DFT results

2H-tin disulfide, under biaxial strain of +1% in the (0001) plane | PBEsol+D3(BJ) | average volume per atom 21.2 Å³ per atom
ZrN (P63/mmc), +1.5% biaxial strain in the (10-10) plane | DFT (PBE) | c-axis lattice parameter 5.578 angstrom | density 7.045 g/cm³ | mean nearest-neighbour distance 2.295 angstrom | shortest center-to-vertex distance in the N coordination polyhedron 2.295 angstrom | largest N–ligand distance in the first coordination shell 2.328 angstrom | ε⊥ (normal to the (10-10) plane) -0.812 % [lab value: unstrained ZrN (rocksalt, Fm-3m): density = 7.3 g/cm³ (X-ray density)]
indium aluminum nitride (InAlN2) (No. 115) | DFT (PBEsol) | average volume per atom 12.8 Å³ per atom
Al4HfZrC5 (R3m) | DFT (PBE) | heat of formation -0.45 eV atom⁻¹